formula & symmetry & system & method & ∫(ρ↑ − ρ↓) dV over the atom's Voronoi cell [electrons] & l = 0 projected spin population in the atom's PAW sphere [electrons] & N_p↑ − N_p↓ in the atom's PAW sphere [electrons] & N_d↑ − N_d↓ in the atom's PAW sphere [electrons] \\
\hline
monoclinic HfO2 & P21/c & Mg on Hf's site next to N on O's site, charge 0, spin 1/2, on the O site with 3 Hf at a mean 2.08 Å, about C1 symmetry, nucleus: Hf with 6 O at 2.09 to 2.19 Å and 1 N at 2.21 Å, 2.21 Å from the atom with the most spin & HSE06 & -0.007 & -0.001 & -0.001 & -0.008 \\